Simulation summary

amorphous phase of In-Ga-Zn-O with 1:4:1 cation stoichiometry, Ga atom (with a share of the trapped electrons; neighbours O at 1.88, 1.94, 1.96 and 2.03 Å; nearest metal Ga at 2.57 Å; 4.29 Å from the defect) at interstitial H (charge -1; as a hydroxyl; nearest metals Ga at 2.4 Å, In at 2.4 Å, Ga at 2.5 Å, Zn at 2.6 Å and Ga at 2.7 Å) / HSE06 ΔSCF on r²SCAN geometries (remark: not checked against measurements; a learned potential made the glass; metals trap two of the electrons, and in HSE06 such forms are almost never as stable as charge +1; without the cell's charged background, about 0.2 eV higher per unit of positive charge) / XPS chemical shift ΔE_b of the Ga 2p level relative to its mean in the defect-free film 0.08 eV
amorphous phase of In-Ga-Zn-O with 1:2:1 cation stoichiometry, Ga atom (with a share of the trapped electrons; neighbours O at 1.88, 1.97 and 2.03 Å; nearest metal Zn at 2.71 Å; 1.57 Å from the defect) at an O vacancy (charge 0; the missing O was bonded to 1 In, 1 Ga and 1 Zn; nearest metals Ga at 1.6 Å, Zn at 1.8 Å, In at 2.5 Å, Zn at 3.2 Å and Ga at 3.3 Å) / LAK ΔSCF on r²SCAN geometries (remark: not checked against measurements; a learned potential made the glass) / XPS chemical shift ΔE_b of the Ga 2p level relative to its mean in the defect-free film -0.39 eV
3C-gallium phosphide, Zn_Ga center, charge -1, atom: Ga with 4 P at 2.34 to 2.37 Å, 3.8 Å from the defect / HSE06 ΔSCF on r²SCAN geometries (remark: such values missed their lab check, which had only other elements; one k-point can split like atoms by about 0.3 eV) / Ga 2p core-level shift (CLS) referenced to the ideal bulk crystal -0.35 eV
amorphous phase of In-Ga-Zn-O with 2:1:1 cation stoichiometry, Ga atom (neighbours O at 1.87, 1.91 and 1.92 Å; H at 1.55 Å; nearest metal In at 3.01 Å; 1.55 Å from the defect) at an O vacancy with one H 2.3 Å away (charge -1; as H on metal; the missing O was bonded to 1 In and 2 Ga; the metals nearest to the vacant site are Ga at 1.7 Å, In at 1.7 Å, Ga at 2.2 Å, Zn at 3.2 Å and In at 3.2 Å) / r²SCAN ΔSCF (remark: not checked against measurements; a learned potential made the glass; it may ionize in a larger cell; metals trap two of the electrons, and in HSE06 such forms are almost never as stable as charge +1; without the cell's charged background, about 0.2 eV higher per unit of positive charge) / XPS chemical shift ΔE_b of the Ga 2p level relative to its mean in the defect-free film 0.12 eV
amorphous oxide of Ga and Zn in the atomic ratio 5:1, Ga atom (with a share of the trapped electrons; neighbours O at 1.86, 1.90 and 1.94 Å; nearest metal Ga at 2.48 Å; 3.92 Å from the defect) at interstitial H (charge -1; as a hydroxyl; nearest metals Ga at 2.4 Å, Ga at 2.5 Å, Ga at 2.5 Å, Ga at 2.7 Å and Ga at 2.9 Å) / r²SCAN ΔSCF (remark: not checked against measurements; a learned potential made the glass; metals trap two of the electrons; includes a lasting rearrangement of the glass; without the cell's charged background, about 0.2 eV higher per unit of positive charge) / XPS chemical shift ΔE_b of the Ga 2p level relative to its mean in the defect-free film -0.17 eV
Al2O3 on As-terminated In0.5Ga0.5As(001), Ga atom (bonded to 3 As at 2.45 to 2.57 Å and 1 S at 2.52 Å; bonded to the added S; 2.6 Å into the In0.5Ga0.5As from the interface) at an As dangling bond (backed by one As, one Ga and one In) with S in place of the As (charge 0; 1.3 Å into the In0.5Ga0.5As from the interface) in a stack / r²SCAN ΔSCF on HSE06 geometries (remark: atoms' shifts narrowly missed their lab check; one small model of the interface; the alloy is an ordered stand-in) / Ga 2p CLS vs. the mean BE in the defect-free In0.5Ga0.5As interior 0.15 eV
InGaZnO4 (amorphous, low density, 5.53 g/cm³), Ga atom (neighbours O at 1.84, 1.84, 1.84 and 1.85 Å; nearest metal Zn at 2.98 Å; 3.2 Å from the defect) at interstitial H (charge +1; as a hydroxyl; nearest metals In at 2.7 Å, In at 2.8 Å, In at 3.0 Å, Ga at 3.2 Å and Ga at 3.3 Å) / r²SCAN ΔSCF (remark: not checked against measurements; a learned potential made the glass; includes a lasting rearrangement of the glass; without the cell's charged background, about 0.2 eV higher per unit of positive charge) / XPS chemical shift ΔE_b of the Ga 2p level relative to its mean in the defect-free film 0.09 eV
wurtzite gallium nitride, In_Ga–V_Ga center, charge -3, atom: Ga with 4 N at 1.84 to 1.99 Å, 3.1 Å from the defect / HSE06 ΔSCF on r²SCAN geometries (remark: such values missed their lab check, which had only other elements) / Ga 2p core-level shift (CLS) referenced to the ideal bulk crystal -1.50 eV
amorphous oxide of In and Ga in the atomic ratio 1:5, Ga atom (neighbours O at 1.84, 1.92 and 2.02 Å; H at 1.58 Å; nearest metal Ga at 2.89 Å; 1.58 Å from the defect) at an O vacancy holding one H (charge -1; as H on metal; the missing O was bonded to 3 Ga; nearest metals Ga at 2.0 Å, Ga at 2.2 Å, Ga at 2.2 Å, Ga at 3.4 Å and In at 3.5 Å) / LAK ΔSCF on r²SCAN geometries (remark: not checked against measurements; a learned potential made the glass; it may ionize in a larger cell; metals trap two of the electrons, and in HSE06 such forms are almost never as stable as charge +1; without the cell's charged background, about 0.2 eV higher per unit of positive charge) / XPS chemical shift ΔE_b of the Ga 2p level relative to its mean in the defect-free film 0.00 eV
amorphous phase of In-Ga-Zn-O with 2:1:2 cation stoichiometry, metal with a share of the trapped electrons at interstitial H (charge -1; with two electrons trapped on metals) / LAK ΔSCF on r²SCAN geometries (remark: not checked against measurements; a learned potential made the glass; without the cell's charged background, about 0.2 eV higher per unit of positive charge; some sites may ionize in a larger cell; most sites include a lasting rearrangement of the glass; most sites are probably less stable than at charge +1) / Ga 2p BE shift vs. the defect-free film's Ga mean (average of 4 Ga sites) -0.40 eV / Ga 2p XPS binding-energy shift from the element's average in the defect-free film (lowest of 4 sites occupied by Ga) -0.80 eV / highest Ga 2p core-level shift among 4 Ga sites, relative to the mean Ga 2p binding energy of the defect-free film -0.18 eV
epitaxial Al0.25Ga0.75N on GaN(0001) with no misfit strain relaxation, Ga atom (bonded to 3 N at 1.88 Å; 2.0 Å from the defect's centre; 6.0 Å into the GaN from the interface at the N face (000-1) of GaN) at interstitial H (charge +1; 5.0 Å into the GaN from the interface at the Ga face (0001) of GaN) in a stack / r²SCAN ΔSCF on HSE06 geometries (remark: atoms' shifts narrowly missed their lab check; one small model of the interface; the alloy is an ordered stand-in) / E_B(Ga 2p, with defect) − E_B(Ga 2p, same atom without defect) 1.09 eV
amorphous oxide of Ga and Zn in the atomic ratio 1:1, Ga atom (neighbours O at 1.82, 1.87 and 1.92 Å; H at 1.54 Å; nearest metal Zn at 2.96 Å; 1.54 Å from the defect) at an O vacancy holding one H (charge -1; as H on metal; the missing O was bonded to 2 Ga and 1 Zn; nearest metals Zn at 1.7 Å, Ga at 1.7 Å, Ga at 2.1 Å, Zn at 3.4 Å and Ga at 3.5 Å) / r²SCAN ΔSCF (remark: not checked against measurements; a learned potential made the glass; metals trap two of the electrons; without the cell's charged background, about 0.2 eV higher per unit of positive charge) / XPS chemical shift ΔE_b of the Ga 2p level relative to its mean in the defect-free film -0.39 eV
amorphous oxide of Ga and Zn in the atomic ratio 1:2, Ga atom (neighbours O at 1.85, 1.86 and 1.93 Å; H at 1.57 Å; nearest metal Zn at 3.02 Å; 1.57 Å from the defect) at an O vacancy holding two H (charge 0; as two H on metals; the missing O was bonded to 1 Ga and 3 Zn; nearest metals Ga at 1.7 Å, Zn at 2.2 Å, Zn at 2.4 Å, Zn at 2.5 Å and Zn at 3.3 Å) / r²SCAN ΔSCF (remark: not checked against measurements; a learned potential made the glass; includes a lasting rearrangement of the glass) / XPS chemical shift ΔE_b of the Ga 2p level relative to its mean in the defect-free film 0.05 eV
amorphous In-Ga-Zn oxide (In:Ga:Zn = 3:2:1), Ga atom (neighbours O at 1.84, 1.84 and 1.95 Å; H at 1.60 Å; nearest metal Zn at 2.83 Å; 1.6 Å from the defect) at an O vacancy holding one H (charge +1; as H on metal; the missing O was bonded to 1 In, 1 Ga and 2 Zn; nearest metals Ga at 1.9 Å, Zn at 2.3 Å, In at 2.5 Å, Zn at 2.6 Å and Ga at 3.2 Å) / r²SCAN ΔSCF (remark: not checked against measurements; a learned potential made the glass; includes a lasting rearrangement of the glass; without the cell's charged background, about 0.2 eV higher per unit of positive charge) / XPS chemical shift ΔE_b of the Ga 2p level relative to its mean in the defect-free film 0.46 eV
Ga2O3 with an amorphous structure, Ga atom (neighbours O at 1.83, 1.94, 2.03 and 2.06 Å; H at 1.62 Å; nearest metal Ga at 3.06 Å; 1.62 Å from the defect) at an O vacancy holding two H (charge 0; as two H on metals; the missing O was bonded to 3 Ga; nearest metals Ga at 1.6 Å, Ga at 2.0 Å, Ga at 2.1 Å, Ga at 3.0 Å and Ga at 3.6 Å) / HSE06 ΔSCF on r²SCAN geometries (remark: not checked against measurements; a learned potential made the glass) / XPS chemical shift ΔE_b of the Ga 2p level relative to its mean in the defect-free film -0.20 eV
amorphous phase of In-Ga-Zn-O with 1:1:2 cation stoichiometry, nearest metal to an H on metal at an O vacancy holding one H (charge -1; with two electrons trapped on metals) / HSE06 ΔSCF on r²SCAN geometries (remark: not checked against measurements; a learned potential made the glass; without the cell's charged background, about 0.2 eV higher per unit of positive charge; most sites may ionize in a larger cell; some sites include a lasting rearrangement of the glass; most sites are probably less stable than at charge +1) / Ga 2p BE shift vs. the defect-free film's Ga mean (average of 10 Ga sites) -0.07 eV / Ga 2p XPS binding-energy shift from the element's average in the defect-free film (lowest of 10 sites occupied by Ga) -0.34 eV / highest Ga 2p core-level shift among 10 Ga sites, relative to the mean Ga 2p binding energy of the defect-free film 0.40 eV
amorphous phase of In-Ga-Zn-O with 1:3:6 cation stoichiometry, Ga atom (with a share of the trapped electrons; neighbours O at 1.85, 1.88 and 1.90 Å; nearest metal Zn at 2.38 Å; 2.46 Å from the defect) at an O vacancy holding one H (charge -1; as H on metal; the missing O was bonded to 2 Ga and 1 Zn; nearest metals Ga at 1.7 Å, Zn at 1.9 Å, Ga at 2.5 Å, Zn at 3.2 Å and Ga at 3.3 Å) / r²SCAN ΔSCF (remark: not checked against measurements; a learned potential made the glass; it may ionize in a larger cell; metals trap two of the electrons, and in HSE06 such forms are almost never as stable as charge +1; without the cell's charged background, about 0.2 eV higher per unit of positive charge) / XPS chemical shift ΔE_b of the Ga 2p level relative to its mean in the defect-free film -1.01 eV
amorphous phase of In-Ga-Zn-O with 2:3:1 cation stoichiometry, Ga atom (with a share of the trapped electrons; neighbours O at 1.83, 1.90 and 1.90 Å; nearest metal In at 2.59 Å; 2.18 Å from the defect) at an O vacancy (charge 0; the missing O was bonded to 2 In, 1 Ga and 1 Zn; nearest metals In at 1.9 Å, Ga at 2.2 Å, Zn at 2.4 Å, In at 2.8 Å and Ga at 3.5 Å) / LAK ΔSCF on r²SCAN geometries (remark: not checked against measurements; a learned potential made the glass) / XPS chemical shift ΔE_b of the Ga 2p level relative to its mean in the defect-free film -1.12 eV
amorphous oxide of In and Ga in the atomic ratio 2:1, Ga atom (with a share of the trapped electrons; neighbours O at 1.88, 1.92 and 1.96 Å; nearest metal In at 2.77 Å; 1.6 Å from the defect) at an O vacancy (charge 0; the missing O was bonded to 2 In and 1 Ga; nearest metals Ga at 1.6 Å, In at 2.0 Å, In at 2.6 Å, In at 3.1 Å and In at 3.4 Å) / r²SCAN ΔSCF (remark: not checked against measurements; a learned potential made the glass) / XPS chemical shift ΔE_b of the Ga 2p level relative to its mean in the defect-free film -0.49 eV
amorphous oxide of In and Ga in the atomic ratio 1:2, Ga atom (neighbours O at 1.78, 1.90 and 1.97 Å; H at 1.54 Å; nearest metal Ga at 2.94 Å; 1.54 Å from the defect) at an O vacancy with one H 4.3 Å away (charge +1; as H on metal; the missing O was bonded to 1 In and 2 Ga; the metals nearest to the vacant site are Ga at 1.9 Å, In at 2.0 Å, Ga at 2.3 Å, In at 2.9 Å and Ga at 3.5 Å) / HSE06 ΔSCF on r²SCAN geometries (remark: not checked against measurements; a learned potential made the glass; without the cell's charged background, about 0.2 eV higher per unit of positive charge) / XPS chemical shift ΔE_b of the Ga 2p level relative to its mean in the defect-free film -0.05 eV
amorphous Ga-Zn oxide (Ga:Zn = 1:5), Ga atom (with a share of the trapped electrons; neighbours O at 1.85, 1.85 and 1.90 Å; nearest metal Zn at 2.53 Å; 2.56 Å from the defect) at interstitial H (charge -1; as a hydroxyl; nearest metals Zn at 2.3 Å, Zn at 2.4 Å, Zn at 2.6 Å, Ga at 2.6 Å and Zn at 2.6 Å) / LAK ΔSCF on r²SCAN geometries (remark: not checked against measurements; a learned potential made the glass; metals trap two of the electrons, and in HSE06 such forms are almost never as stable as charge +1; includes a lasting rearrangement of the glass; without the cell's charged background, about 0.2 eV higher per unit of positive charge) / XPS chemical shift ΔE_b of the Ga 2p level relative to its mean in the defect-free film -0.21 eV
SiO2/GaN(1-100), Ga atom (bonded to 3 N at 2.00 to 2.01 Å; 0.0 Å from the defect's centre; 0.7 Å into the GaN from the interface) at a Ga dangling bond (backed by three N) (charge 0; spin moment 1 μB; 0.7 Å into the GaN from the interface) in a stack / r²SCAN ΔSCF on HSE06 geometries (remark: atoms' shifts narrowly missed their lab check; one small model of the interface; the mean of any spin-split line) / E_B(Ga 2p, with defect) − E_B(Ga 2p, same atom without defect) 0.05 eV
amorphous oxide of Ga and Zn in the atomic ratio 2:1, Ga atom (neighbours O at 1.79, 1.84, 1.86 and 1.92 Å; nearest metal Ga at 2.86 Å; 3.55 Å from the defect) at an O vacancy (charge +2; the missing O was bonded to 3 Ga; nearest metals Ga at 2.0 Å, Ga at 2.5 Å, Ga at 3.1 Å, Ga at 3.5 Å and Ga at 3.5 Å) / LAK ΔSCF on r²SCAN geometries (remark: not checked against measurements; a learned potential made the glass; without the cell's charged background, about 0.2 eV higher per unit of positive charge) / XPS chemical shift ΔE_b of the Ga 2p level relative to its mean in the defect-free film 0.10 eV
Si3N4/Al0.25Ga0.75N (polar faces), Ga atom (bonded to 3 N at 1.96 to 1.98 Å; 1.9 Å from the defect's centre; 5.8 Å into the Al0.25Ga0.75N from the interface at the metal face (0001) of Al0.25Ga0.75N) at an N vacancy (charge +1; 5.8 Å into the Al0.25Ga0.75N from the interface at the N face (000-1) of Al0.25Ga0.75N) in a stack / r²SCAN ΔSCF on HSE06 geometries (remark: atoms' shifts narrowly missed their lab check; one small model of the interface) / E_B(Ga 2p, with defect) − E_B(Ga 2p, same atom without defect) 0.22 eV